Simulation summary

| Compound | System | Method | Remark | Transition-state level on the energy profile, with the gas-phase reactant as zero [eV] |
|---|---|---|---|---|
| dissociation of adsorbed Si$_{2}$H$_{6}$ into 2 adsorbed SiH$_{3}$ on Mo(110) at an O precoverage of 10.7 nm⁻² | A = 1.12 nm² | RPBE//rev-vdW-DF2 | the layer has a lower arrangement that the search missed; the layer rearranges into a higher form than its reference, and a lower one may exist | 0.94 |